First-principles data

Q: What does DFT (r2SCAN) give for the extrinsic stacking fault on (0001) in Zr (space group P63/mmc) (remark: not checked against measurements)?
A: The fault energy is 374 mJ/m² and the fault energy before relaxation is 376 mJ/m².

Task: estimate the r2SCAN + transition-state theory result for oxygen vacancy in amorphous indium–gallium–zinc oxide (In:Ga:Zn atomic ratio 3:2:1) (structure 2, 174 atoms per cell) (remark: a learned potential made the glass; not checked against measurements; corrected for the glass's own relaxation).
Answer: log10 of the defect's diffusivity in cm²/s (at 100 °C, Fermi level at the conduction band minimum, with trapping at charge 0) -19.4, log10 of the defect's diffusivity in cm²/s (at 200 °C, Fermi level at the conduction band minimum, with trapping at charge 0) -15.7, log10 of the defect's diffusivity in cm²/s (at 300 °C, Fermi level at the conduction band minimum, with trapping at charge 0) -13.2 and log10 of the defect's diffusivity in cm²/s (at 400 °C, Fermi level at the conduction band minimum, with trapping at charge 0) -11.5

Q: What does HSE06 ΔSCF on r2SCAN geometries give for a metal with a share of the trapped electrons at interstitial H (charge -1; with two electrons trapped on metals) in amorphous Ga-Zn oxide (Ga:Zn = 1:2) (remark: not checked against measurements; a learned potential made the glass; without the cell's charged background, about 0.2 eV higher per unit of positive charge; some sites may ionize in a larger cell; some sites include a lasting rearrangement of the glass; most sites are probably less stable than at charge +1)?
A: The core-level Ga 2p binding-energy shift (relative to its element's mean in the defect-free film, mean over 5 sites where that is Ga) is -0.99 eV, the core-level Ga 2p binding-energy shift (relative to its element's mean in the defect-free film, lowest of 5 sites where that is Ga) is -1.41 eV, the core-level Ga 2p binding-energy shift (relative to its element's mean in the defect-free film, highest of 5 sites where that is Ga) is -0.65 eV, the core-level Zn 2p binding-energy shift (relative to its element's mean in the defect-free film, mean over 9 sites where that is Zn) is -0.25 eV, the core-level Zn 2p binding-energy shift (relative to its element's mean in the defect-free film, lowest of 9 sites where that is Zn) is -0.56 eV and the core-level Zn 2p binding-energy shift (relative to its element's mean in the defect-free film, highest of 9 sites where that is Zn) is 0.27 eV.

Task: estimate the r2SCAN + T-matrix and Boltzmann transport result for Sb on Ga's site in beta-Ga2O3 (space group C2/m) (octahedral Ga site, charge +2, no free-carrier scattering, 1e20 defects/cm³) (remark: this method missed its lab check on dopants that give free carriers; the defect's scattering is probably a little low).
Answer: mean phonon-defect scattering rate from the force-constant change alone (1.5 THz) 0.67 ns⁻¹, mean phonon-defect scattering rate from the force-constant change alone (2 THz) 3.7 ns⁻¹, mean phonon-defect scattering rate from the force-constant change alone (3 THz) 18 ns⁻¹, mean phonon-defect scattering rate from the force-constant change alone (4 THz) 47 ns⁻¹ and mean phonon-defect scattering rate from the force-constant change alone (6 THz) 58 ns⁻¹